DFT results

CrVCN (P4/mmm) by MACE-MPA-0 (machine-learned potential) => bulk modulus B 282 GPa
Li4AsH (I41/a) by PBEsol => bulk modulus B 29 GPa
MgAg2Cd (Fm-3m) by r²SCAN => bulk modulus B 81 GPa
TiW2 (I4/mmm) by EAM (force field) => bulk modulus B 221 GPa
CuAlSi2N4 (I-4) by PET-OMAD-S+D3(BJ) (machine-learned potential) => bulk modulus B 235 GPa
Cd2HgF6 (C2/m) by SevenNet-0+D3(BJ) (machine-learned potential) => bulk modulus B 85 GPa
Na2HgSiO4 (C2221) by MACE-MPA-0 (machine-learned potential) => bulk modulus B 63 GPa
rock-salt SnTe by PBEsol => bulk modulus B 48 GPa; vs measured: bulk modulus 42 GPa (NaCl type, mean cation polyhedral modulus, equals crystal's by symmetry)
wurtzite InN (P63mc) by rev-vdW-DF2 => bulk modulus B 127 GPa; vs measured: bulk modulus 144 GPa (wurtzite, X-ray diffraction)
half-Heusler LiZnAs (F-43m) by vdW-DF-C09 => bulk modulus B 65 GPa
In5P3As2 (R3m) by GFN1-xTB (tight binding) => bulk modulus B 61 GPa
V4GeSi7 (C2) by PET-OMat-S (machine-learned potential) => bulk modulus B 167 GPa
GeSi2 (P3m1) by PET-OMat-S (machine-learned potential) => bulk modulus B 75 GPa
ZnSiN2 (R3m) by PET-MAD-S 1.6 (machine-learned potential) => bulk modulus B 186 GPa
Be (P63/mmc) by PBE => bulk modulus B 139 GPa; vs measured: bulk modulus 109 GPa (298 K)
Th2AsO2I (P4mm) by r²SCAN => bulk modulus B 41 GPa